DFT results

orthorhombic Sr₂PtH₆ [Cmce], (110) slab, 5.1 Å film | PBEsol | specific surface energy 0.68 J m⁻²
MgSnPAs [I212121], S substituting for As, 1 in 8 | HSE06 | calculated largest spacing between adjacent energy levels near the Fermi level 1.236 eV | calculated energy gap between occupied and unoccupied states 0.000 eV
hexagonal ordered Sn₀.₅Si₀.₅O₂ [P6₃] | SevenNet-0 (machine-learned potential) | cell volume per atom 20.1 Å³/atom
monoclinic ordered Cd₀.₂₅Zn₀.₇₅S₀.₇₅Se₀.₂₅ [Cm] | PBEsol | transverse elastic wave velocity in the polycrystal 2.389 km s⁻¹ | Debye temperature from elastic constants 287.7 K
tetragonal Co₂Al₃ [I4/mmm], (101) slab, 8.6 Å film | r²SCAN | D(E) averaged from about 0.2 eV below to about 0.2 eV above E_F 0.239 states/eV per atom | spin polarization near E_F 61.50 % | highest spin moment of any atom 1.573 μB
monoclinic PdNb₂S₂Se₄ [C2/m], sheet, 1 layer | HSE06 | D(E) averaged from about 0.2 eV below to about 0.2 eV above E_F 0.133 states/eV per atom
Y₃PtZn₃Si₂, (10-10) film, about 12 Å thick (on the ordered crystal's own axes) | r²SCAN | work function Φ 2.92 eV
hexagonal Ti₂GaN [P6₃/mmc], Sn_Ti defect, 1 in 16 | r²SCAN | D(E) averaged from about 0.4 eV below to about 0.4 eV above E_F 0.422 states/eV per atom
trigonal CdHg₃Zn₂S₆ [P3m1], neutral V_S defect (site 6 of 6), 36-atom cell, from the pure elements | HSE06 | energy of formation 2.29 eV
monoclinic ordered Cs₀.₅Rb₀.₅InO [Cm], (010) slab, 5.3 Å film | HSE06 (remark: doubtful: the cells may differ in a second way, such as a distortion that only some of them made, so their differences needn't come from the stated change) | calculated smallest valence-to-conduction band gap at the same k-point 1.155 eV
BaTiV2O8 [P-3m1], Br substituting for O (1-fold site), 1 in 24 | r²SCAN+D3(BJ)-ATM | substitution energy E_sub 1.89 eV
orthorhombic Al₂SnO₅ [Cmcm], neutral V_Al defect, 48-atom cell, from the pure elements | PBEsol | energy of formation 12.38 eV
monoclinic K₂TeBr₄I₂ [C2/m], (001) slab, 12.9 Å film | vdW-DF-cx | conduction band minimum below the vacuum level 3.89 eV
InBi3Te4 [I4/mmm], (100) surface, 9.6 Å film | HSE06 | D(E) averaged from about 0.2 eV below to about 0.2 eV above E_F 0.380 states/eV per atom
orthorhombic ZrTi₂Ir [Ama2] | HSE06 (remark: doubtful: it includes the strain energy of another functional's geometry) | ΔH_f -0.51 eV atom⁻¹
tetragonal ordered TiTaGe₀.₅Si₀.₅ [P4mm] | r²SCAN | D(E) averaged from about 0.4 eV below to about 0.4 eV above E_F 0.580 states/eV per atom
trigonal HfSnS₂Te₂ [P3m1] | HISS | D(E) averaged from about 0.4 eV below to about 0.4 eV above E_F 0.161 states/eV per atom
tetragonal CsCo₂S₂ [I4/mmm], (101) slab, 7.1 Å film | PBEsol+DMFT | max. long-lived d moment (PM state) 1.616 μB | largest instantaneous d-shell magnetic moment 1.897 μB
ZrSe2 [P63/mmc], I substituting for Se (site 2 of 2), 1 in 24 | SOGGA11 (remark: doubtful: it includes the strain energy of another functional's geometry) | substitution energy E_sub 0.08 eV
tetragonal NaLi₂AgI₄ [I4̄2m], (100) slab, 16.5 Å film | SG4 (remark: doubtful: it includes the strain energy of another functional's geometry) | specific surface energy 0.26 J m⁻²
monoclinic ordered Hf₁.₅Zr₀.₅O [C2/m] | r²SCAN+rVV10 | D(E) averaged from about 0.4 eV below to about 0.4 eV above E_F 0.350 states/eV per atom | energy of mixing ΔE_mix (reference states: Zr₂O and Hf₂O, both in space group Pnnm) 1.790 meV atom⁻¹
tetragonal Y₂ScGa₉ [P4/mmm], neutral V_Y defect, 48-atom cell, from the pure elements | MACE-MPA-0 (machine-learned potential) | energy of formation 2.66 eV
Sc10Ga3Bi3 [P-62m] | SOGGA | D(E) averaged from about 0.4 eV below to about 0.4 eV above E_F 0.818 states/eV per atom
PtSTe [C2/m], neutral Pt-on-S antisite, 36-atom cell, from the pure elements | rVV10 | energy of formation 0.67 eV